Q: What does r2SCAN meta-GGA give for Ta-doped Σ11 (113)[11̄0] symmetric tilt grain boundary in bcc Mo (solute coverage of one atom per 0.99 nm²) (remark: not checked against measurements)?
A: The solute segregation energy at the fracture surface, lowest-energy site of both surfaces, relative to a substitutional site in bulk Mo (negative means attraction to the surface) is 0.06 eV.